First-principles data

PBEsol gives a vanadium dopant on a W site in a sheet of tungsten disulfide (WS2) (under +0.5% of biaxial strain in its plane, 8.33% V) a thickness between the outermost atoms of 3.123 Å, a mean dopant–neighbour distance over the 6 closest atoms of 2.349 Å and a relative change in area per atom of 0.000 %. PBEsol predicts that a Sb dopant on a S site (Sb(S)) in a sheet of molybdenum disulfide (MoS2) (7.14% Sb) has a thickness between the outermost atoms of 3.662 Å, a mean dopant–neighbour distance over the 3 closest atoms of 2.786 Å and a relative change in area per atom of 0.250 %. rev-vdW-DF2 predicts that a 2D sheet of CoPI [#29] (2 layers) has a thickness between the outermost atoms of 14.16 Å. PBE predicts that a neutral Se vacancy (site 2 of 3) in a sheet of ZrSSe (24-atom cell) has a thickness between the outermost atoms of 3.455 Å, a mean radial shift ⟨Δr⟩ of the defect's first neighbours (negative if inward) of 0.386 Å and a maximum atomic displacement in the host lattice of 0.391 Å. PBE gives a neutral Ge-on-Sb antisite defect (Ge(Sb)) (next to 6 Te) in a sheet of GeSb2Se2Te2 (28-atom cell) a thickness between the outermost atoms of 10.79 Å, a mean radial shift ⟨Δr⟩ of the defect's first neighbours (negative if inward) of -0.064 Å and a maximum atomic displacement in the host lattice of 0.258 Å. PBEsol gives a neutral vacancy on the Te sublattice (V(Te)) (site 1 of 6) in a sheet of Bi3SbTe6 (20-atom cell) a thickness between the outermost atoms of 7.422 Å, a mean radial shift ⟨Δr⟩ of the defect's first neighbours (negative if inward) of -0.084 Å and a maximum atomic displacement in the host lattice of 0.251 Å. r2SCAN predicts that a neutral S vacancy (3-fold site) in a sheet of TiS3 (32-atom cell) has a thickness between the outermost atoms of 5.675 Å and a maximum atomic displacement in the host lattice of 0.985 Å. PBEsol gives a neutral vacancy on the Te sublattice (V(Te)) in a sheet of tungsten ditelluride (WTe2) (36-atom cell) a thickness between the outermost atoms of 3.944 Å, a mean radial shift ⟨Δr⟩ of the defect's first neighbours (negative if inward) of -0.148 Å and a maximum atomic displacement in the host lattice of 0.288 Å. PBE gives a (001) film of Au4Ag (about 7 Å thick ({110} on the underlying cubic axes), with Pt for the outermost Au) a thickness between the outermost atoms of 5.372 Å. PBE predicts that a neutral vacancy on the Ga sublattice (V(Ga)) in a sheet of gallium germanium telluride (GaGeTe) (24-atom cell) has a thickness between the outermost atoms of 8.517 Å, a mean radial shift ⟨Δr⟩ of the defect's first neighbours (negative if inward) of -0.086 Å and a maximum atomic displacement in the host lattice of 1.443 Å. PBE gives a neutral Te vacancy (site 2 of 4) in a sheet of Sb3GaSe2Te4 (20-atom cell) a thickness between the outermost atoms of 7.371 Å, a mean radial shift ⟨Δr⟩ of the defect's first neighbours (negative if inward) of -0.059 Å and a maximum atomic displacement in the host lattice of 1.198 Å. PBEsol gives a neutral vacancy on the Mg sublattice (V(Mg)) in a sheet of MgNSe3 (30-atom cell) a thickness between the outermost atoms of 3.451 Å, a mean radial shift ⟨Δr⟩ of the defect's first neighbours (negative if inward) of -0.013 Å and a maximum atomic displacement in the host lattice of 0.217 Å. PBE gives a neutral vacancy on the Te sublattice (V(Te)) (next to 3 Sb and 3 Sn) in a sheet of SnBiSbTe4 (28-atom cell) a thickness between the outermost atoms of 11.14 Å, a mean radial shift ⟨Δr⟩ of the defect's first neighbours (negative if inward) of -0.109 Å and a maximum atomic displacement in the host lattice of 0.281 Å. PBEsol predicts that a neutral vacancy on the Hf sublattice (V(Hf)) in a sheet of ordered Hf0.5Zr0.5NCl (24-atom cell) has a thickness between the outermost atoms of 6.245 Å, a mean radial shift ⟨Δr⟩ of the defect's first neighbours (negative if inward) of 0.119 Å and a maximum atomic displacement in the host lattice of 0.151 Å. PBE predicts that a neutral W-on-Mo antisite defect (W(Mo)) in a sheet of ordered W0.5Mo0.5S2 (36-atom cell) has a thickness between the outermost atoms of 3.137 Å, a mean radial shift ⟨Δr⟩ of the defect's first neighbours (negative if inward) of 0.000 Å and a maximum atomic displacement in the host lattice of 0.005 Å. PBE predicts that a Si dopant on a Bi site (Si(Bi)) in a sheet of bismuth telluroiodide (BiTeI) (under +0.75% of biaxial strain in its plane, 8.33% Si) has a thickness between the outermost atoms of 3.734 Å, a mean dopant–neighbour distance over the 6 closest atoms of 2.952 Å and a relative change in area per atom of 0.000 %. PBE predicts that a neutral O vacancy (3-fold site) in a sheet of MgH4ZnO4 (20-atom cell) has a thickness between the outermost atoms of 4.020 Å, a mean radial shift ⟨Δr⟩ of the defect's first neighbours (negative if inward) of -0.907 Å and a maximum atomic displacement in the host lattice of 0.931 Å. PBEsol predicts that a neutral vacancy on the Te sublattice (V(Te)) (next to 3 Ga) in a sheet of ordered In0.5Ga0.5Te (36-atom cell) has a thickness between the outermost atoms of 5.694 Å, a mean radial shift ⟨Δr⟩ of the defect's first neighbours (negative if inward) of -0.346 Å and a maximum atomic displacement in the host lattice of 0.401 Å. PBE predicts that a neutral Sn-on-S antisite defect (Sn(S)) in a sheet of tin disulfide (SnS2) (36-atom cell) has a thickness between the outermost atoms of 3.999 Å, a mean radial shift ⟨Δr⟩ of the defect's first neighbours (negative if inward) of 0.143 Å and a maximum atomic displacement in the host lattice of 0.679 Å. PBE predicts that a Zn dopant on a Hg site (Zn(Hg)) (site 2 of 2) in a sheet of Hg6Si2O7 (16.7% Zn) has a thickness between the outermost atoms of 4.451 Å, an average distance from the impurity site to its closest neighbour of 1.881 Å and a relative change in area per atom of -4.519 %. PBEsol gives a neutral vacancy on the Te sublattice (V(Te)) (site 6 of 6) in a sheet of ScInSb2Te6 (20-atom cell) a thickness between the outermost atoms of 7.121 Å, a mean radial shift ⟨Δr⟩ of the defect's first neighbours (negative if inward) of -0.085 Å and a maximum atomic displacement in the host lattice of 0.246 Å.